DFT results

Task: estimate the ωB97M-V/SMD//B3LYP-D4 result for TS1 (aqueous Si–Ge cleavage by OH⁻, SiH(GeH3)2-GeH3 cluster model of SiGe) (3 further explicit waters, etchant at 1 mol/L, associative path; at this point: Si-O forms).
Answer: Si-Ge WBO (bond to leaving group) 0.97, IAO charge on the central Si atom 0.26 e, leaving-germanium IAO charge 0.23 e and Wiberg bond index (WBI) for the incipient Si–O bond 0.18

Q: What does ωB97M-V/SMD//B3LYP-D4 give for the first transition state in the aqueous oxidation of the Si-Ge bond of SiH(SiH3)2-GeH3 (a cluster model of SiGe) by HO2⁻ (3 further explicit waters, etchant at 1 mol/L, multistep oxidation; at this point: Si-O forms)?
A: The Si-Ge WBO (bond to leaving group) is 0.97, the IAO charge on the central Si atom is 0.16 e, the leaving-germanium IAO charge is 0.24 e and the Wiberg bond index (WBI) for the incipient Si–O bond is 0.17.

Task: estimate the ωB97M-V/SMD//B3LYP-D4 result for TS1 (aqueous Si–Ge cleavage by H2F3⁻, Si(GeH3)(OH)2-GeH3 cluster model of SiGe) (3 further explicit waters, etchant at 1 mol/L, associative path; at this point: Si-F forms and H transfer).
Answer: Si-Ge WBO (bond to leaving group) 0.92, IAO charge on the central Si atom 1.13 e, leaving-germanium IAO charge 0.18 e and Wiberg bond index (WBI) for the incipient Si–F bond 0.17

Task: estimate the ωB97M-V/SMD//B3LYP-D4 result for the second transition state in the aqueous cleavage of the Si-Ge bond of Si(GeH3)3-GeH3 (a cluster model of SiGe) by HF2⁻ (3 further explicit waters, etchant at 1 mol/L, associative path; at this point: Si-Ge breaks).
Answer: Si-Ge WBO (bond to leaving group) 0.05, IAO charge on the central Si atom 0.63 e and leaving-germanium IAO charge -0.39 e

Q: What does ωB97M-V/SMD//B3LYP-D4 give for the second transition state for cleavage of the Si–Ge bond in the SiGe cluster model Si(GeH3)(OH)2-GeH3 by NH2O⁻ in water (3 further explicit waters, etchant at 1 mol/L, associative path; at this point: Si-Ge breaks)?
A: The Si-Ge WBO (bond to leaving group) is 0.32, the IAO charge on the central Si atom is 1.43 e and the leaving-germanium IAO charge is -0.29 e.

Q: What does ωB97M-V/SMD//B3LYP-D4 give for the transition state in the aqueous oxidation of the Si-Ge bond of SiH(GeH3)(SiH3)-GeH3 (a cluster model of SiGe) by peracetic acid (3 further explicit waters, etchant at 1 mol/L, one-step oxidation; at this point: Si-O forms, Ge-O forms, Si-Ge breaks, O-O breaks and H transfer)?
A: The Si-Ge WBO (bond to leaving group) is 0.76, the IAO charge on the central Si atom is 0.45 e, the leaving-germanium IAO charge is 0.20 e and the Wiberg bond index (WBI) for the incipient Si–O bond is 0.43.

Q: What does ωB97M-V/SMD//B3LYP-D4 give for the first intermediate in the aqueous cleavage of the Si-Ge bond of Si(GeH3)(OH)2-GeH3 (a cluster model of SiGe) by HF2⁻ with NH4⁺ (3 further explicit waters, etchant at 1 mol/L, its parts already together, associative path; at this point: adduct)?
A: The Si-Ge WBO (bond to leaving group) is 0.89, the IAO charge on the central Si atom is 1.20 e, the leaving-germanium IAO charge is 0.13 e and the Si-F Wiberg bond order (new bond) is 0.35.

Task: estimate the ωB97M-V/SMD//B3LYP-D4 result for TS1 (aqueous Si–Ge cleavage by OH⁻, Si(SiH3)2(OH)-GeH3 cluster model of SiGe) (3 further explicit waters, etchant at 1 mol/L, direct path with no adduct; at this point: Si-O forms and Si-Ge breaks).
Answer: Si-Ge WBO (bond to leaving group) 0.88, IAO charge on the central Si atom 0.64 e, leaving-germanium IAO charge 0.12 e and Wiberg bond index (WBI) for the incipient Si–O bond 0.12

Q: What does ωB97M-V/SMD//B3LYP-D4 give for the first transition state for hydrolysis of the Si-Ge bond of the SiGe cluster model SiH(OH)2-GeH3 in aqueous solution (3 further explicit waters, in pure water, associative path; at this point: Si-O forms)?
A: The Si-Ge WBO (bond to leaving group) is 0.91, the IAO charge on the central Si atom is 1.26 e, the leaving-germanium IAO charge is 0.15 e and the Wiberg bond index (WBI) for the incipient Si–O bond is 0.21.

Q: What does ωB97M-V/SMD//B3LYP-D4 give for the intermediate in the aqueous oxidation of the Si-Ge bond of Si(OSiH3)(GeH3)2-GeH3 (a cluster model of SiGe under its native oxide) by HO2⁻ (3 further explicit waters, etchant at 1 mol/L, multistep oxidation; at this point: adduct)?
A: The Si-Ge WBO (bond to leaving group) is 0.91, the IAO charge on the central Si atom is 0.69 e and the leaving-germanium IAO charge is 0.19 e.

Task: estimate the ωB97M-V/SMD//B3LYP-D4 result for the intermediate in the aqueous oxidation of the Si-Ge bond of Si(GeH3)(OH)2-GeH3 (a cluster model of SiGe) by peracetic acid (3 further explicit waters, etchant at 1 mol/L, multistep oxidation; at this point: adduct).
Answer: Si-Ge WBO (bond to leaving group) 0.88, IAO charge on the central Si atom 1.18 e and leaving-germanium IAO charge 0.13 e

Task: estimate the ωB97M-V/SMD//B3LYP-D4 result for the second transition state for cleavage of the Si–Ge bond in the SiGe cluster model Si(GeH3)(OH)2-GeH3 by OH⁻ in water (3 further explicit waters, etchant at 1 mol/L, associative path; at this point: Si-Ge breaks).
Answer: Si-Ge WBO (bond to leaving group) 0.41, IAO charge on the central Si atom 1.43 e and leaving-germanium IAO charge -0.23 e

Q: What does ωB97M-V/SMD//B3LYP-D4 give for transition state 2 of the aqueous-phase SiH2F-GeH3 + HF reaction (Si–Ge scission, cluster model of SiGe) (3 further explicit waters, etchant at 1 mol/L, associative path; at this point: Si-Ge breaks)?
A: The Si-Ge WBO (bond to leaving group) is 0.39, the IAO charge on the central Si atom is 1.35 e and the leaving-germanium IAO charge is -0.26 e.

Q: What does ωB97M-V/SMD//B3LYP-D4 give for the second transition state in the aqueous oxidation of the Si-Ge bond of SiH2(OH)-GeH3 (a cluster model of SiGe) by H2O2 (3 further explicit waters, etchant at 1 mol/L, multistep oxidation; at this point: 2 H transfers)?
A: The Si-Ge WBO (bond to leaving group) is 0.87, the IAO charge on the central Si atom is 0.92 e and the leaving-germanium IAO charge is 0.11 e.

Task: estimate the ωB97M-V/SMD//B3LYP-D4 result for the second transition state in the aqueous cleavage of the Si-Ge bond of Si(OSiH3)(GeH3)2-GeH3 (a cluster model of SiGe under its native oxide) by OH⁻ (3 further explicit waters, etchant at 1 mol/L, associative path; at this point: Si-Ge breaks).
Answer: Si-Ge WBO (bond to leaving group) 0.24, IAO charge on the central Si atom 1.06 e and leaving-germanium IAO charge -0.30 e

Q: What does ωB97M-V/SMD//B3LYP-D4 give for the first transition state in the aqueous cleavage of the Si-Ge bond of Si(GeH3)(OH)2-GeH3 (a cluster model of SiGe) by H3PO4 (3 further explicit waters, etchant at 1 mol/L, associative path; at this point: Si-O forms)?
A: The Si-Ge WBO (bond to leaving group) is 0.91, the IAO charge on the central Si atom is 1.17 e, the leaving-germanium IAO charge is 0.19 e and the Wiberg bond index (WBI) for the incipient Si–O bond is 0.22.